At the LDA on r²SCAN+rVV10 geometries level, a free-standing (110) film of 8 cation layers cut from monoclinic (P21/c) HfO2 (with 1 HF taken up on each face per 38 Å² cell) (remark: not checked against measurements; sensitive to the arrangement of H) shows an absolute vacuum-level difference between the two surfaces of 0.00 eV.
According to r2SCAN, SiGe (space group F-43m) doped with 3.7×10²⁰ cm⁻³ N occupying 1.56% of the Ge sublattice (ordered alloy phase, neutral dopant superlattice, r2SCAN cell parameters of the undoped host, 3m symmetry at the dopant) (remark: not checked against measurements) has a mean nearest-neighbour distance of nitrogen of 2.184 Å, a min. NN distance of N of 1.849 Å, a largest distance from N to a nearest neighbor of 3.191 Å, a distance of N from the ideal lattice position of 0.62 Å, a magnetic moment per dopant atom of 1 μ_B and an avg. NN bond length of the replaced host atom (undoped) of 2.402 Å.